When a tetragonal Rh2MnSb(100) slab (6.1 Å film) is calculated with DFT-PBEsol, the work function is 4.5 eV.

We ran DFT-r2SCAN on a sheet of W2SnTeS3Se2 (remark: doubtful) and found that its work function is 4.9 eV.